OH-terminated m-ZrO2(-111) (4.5 bridging OH nm⁻²), surface Zr atom (bonded to H and 6 O; 1.2 Å below the adsorbate-free surface's top heavy atom) beside intact adsorbed Si2H6, coverage 0.75 per nm²
functional: r2SCAN+rVV10
remark: a bond of the surface opens
bond length Zr-H: 2.04 Å
shortest bond length Zr-O: 2.07 Å
longest bond length Zr-O: 2.33 Å